{"formula": "Ru3Co3Ni2Al4", "sg": "P2/m", "case": "(100) surface, 12.1 Å film", "xc": "HSE06", "DOS within ~0.2 eV of EF [states/eV per atom]": 0.325, "spin polarization ratio near the Fermi energy [%]": -6.98, "largest local magnetic moment (spin contribution) [μB]": 1.781}
{"formula": "Fe2AlSi", "sg": "P4/mmm", "case": "(110) surface, 3.9 Å film", "xc": "HSE06", "work function φ [eV]": 4.4}
{"formula": "Ti6InBi", "sg": "Amm2", "case": "neutral Ti vacancy (site 3 of 4), 32-atom cell, from the pure elements", "xc": "r2SCAN+SOC", "remark": "doubtful: it includes the strain energy of another functional's geometry", "formation energy E_f [eV]": 1.3}
{"formula": "triclinic Cu4 Ge2 S5 Se1", "sg": "P1", "xc": "HSE12s", "computed band-gap energy [eV]": 1.5}
{"formula": "cubic Co2 Si1 Zn1", "sg": "Fm-3m", "xc": "vdW-DF3-opt2", "Fermi velocity averaged over the Fermi surface [10⁵ m/s]": 2.668}
{"formula": "(110) tetragonal Cr4 V5 surface", "sg": "I4/mmm", "case": "18.4-Å-thick slab", "xc": "r²SCAN", "computed band-gap energy [eV]": 0.0}
{"formula": "hexagonal C2 In1 Sc4 Sn1", "sg": "P-6m2", "xc": "PBEsol", "elastic modulus C33 [GPa]": 185.5, "elastic modulus C44 [GPa]": 51.70, "ν_VRH": 0.232, "speed of sound (longitudinal, polycrystalline) [km/s]": 5.916, "polycrystalline shear wave velocity [km/s]": 3.495, "Debye temperature from elastic constants [K]": 440.6}
{"formula": "rhombohedral Cd1 S6 Zn5", "sg": "R3", "case": "neutral hydrogen interstitial (H_i), 24-atom supercell", "xc": "PBEsol", "net spin magnetization integrated over the cell [μB]": 1, "largest local magnetic moment (spin contribution) [μB]": 0.147}